With r²SCAN with HSE06 band edges, we obtain for interstitial Cl in anatase TiO2 in I41/amd (remark: a lower state may be missing; such peaks were too low in GaN) an emission peak if radiative (hole capture at charge -1) of 0.93 eV. With ωB97M-V//ωB97X-D3(BJ), we obtain for the gas-phase ion-pair formation e⁻ + Zr(NH2)(NMe2) → Zr(NMe2)⁺ (rearranged) + NH2⁻ + e⁻ (remark: not checked against measurements; a ground state's spin is unsure; spin-contaminated) a thermochemical threshold energy at 0 K of 9.32 eV.